Computed values

hexagonal TiCu₃Al₂ (No. 194) / DFT-r2SCAN / E_form: -0.28 eV/atom
trigonal Cd₂Zn₄S₃Se₃ (No. 156), phosphorus replacing sulfur (site 1 of 3), 1 out of 12 / DFT-r2SCAN / lattice parameter a: 3.978 Å / c lattice constant: 20.08 Å / average of the 4 shortest interatomic distances from the doping site: 2.355 Å / ΔV_atom/V_atom: -0.230 %
tetragonal InAl₅ (No. 123) / SevenNet-0 (machine-learned potential) / minimum optical phonon frequency ω_min at the Γ point (imaginary modes negative): 13.20 cm^-1
rhombohedral RbCl₃ (No. 166) / TM (remark: doubtful: it includes the strain energy of another functional's geometry) / E_form: -1.07 eV/atom